Simulation summary

GdYPt2Sn2 intermetallic in R3m, rhombohedral
functional: PET-OMat-S (machine-learned potential)
C44: 22.22 GPa
Poisson's ratio (Hill): 0.405
vL (polycrystal): 3.377 km/s
transverse sound velocity vt of the polycrystalline aggregate: 1.348 km/s
Debye temperature derived from elastic moduli: 155.7 K

ordered Mg0.25Zn0.75S in Pm, monoclinic
functional: LAK
remark: doubtful: it includes the strain energy of another functional's geometry
enthalpy of formation: -1.25 eV atom⁻¹

Fe2CoPdNi4 intermetallic in Pmmm, orthorhombic
functional: optB88-vdW
DOS near EF (about ±0.2 eV): 0.678 states/eV per atom
spin polarization P close to the Fermi level: -52.62 %
maximum atom-resolved spin moment: 2.806 μB

HfSiO4 in P2_1, monoclinic
functional: GGA-PBE
hole eff. mass (directional harmonic avg.): 1.740 m_e

CdZrCSe in P3m1
functional: GGA-PBE
remark: without LO-TO splitting
highest-frequency Γ mode without LO–TO splitting: 736 cm⁻¹

bismuth sulfide Bi2S3, 2D sheet, +1% in-plane biaxial strain
functional: r²SCAN
conduction band minimum below the vacuum level: 5.38 eV

ScVMo2 intermetallic in P2/m, monoclinic, +1.5% biaxial strain parallel to (010)
functional: PET-MAD-S 1.6 (machine-learned potential)
lowest optical-branch frequency at the BZ center (negative for an imaginary mode): 149.6 cm⁻¹

Fe2CoPd intermetallic in P4/mmm, tetragonal, in the Fe2CoNi lattice
functional: GGA-PBEsol
mean nearest-neighbor separation: 2.418 angstrom
avg. NN distance at the Pd site (12 neighbors): 2.550 angstrom